Within LAK on r2SCAN geometries, an O atom (bonded to 2 Ga and 1 Zn at 1.83 to 1.99 Å) (the higher in coupling of 2 such) in amorphous InGaZnO4 of low density (4.75 g/cm³) (defect-free, quenched sample 1) (remark: such values missed their lab check; a learned potential made the glass) is found to have a ¹⁷O QCC (C_Q) of 4.51 MHz.